Calculated properties

DFT (r2SCAN) predicts that LaYSb2Se6 (011) [P2_1/c] has a specific surface energy of 0.3 J m-2.

r2SCAN+rVV10 predicts that K2Cu3Se3 (20-1) [C2/m] has a specific surface energy of 0.3 J m-2.

DFT (r2SCAN) gives HfNiSi (331) [F-43m] (ISPIN = 1) (remark: may be polar) a specific surface energy of 2.5 J m-2.

DFT (r2SCAN) gives KTlRe2O8 (112) [I-4] a specific surface energy of 0.2 J m-2.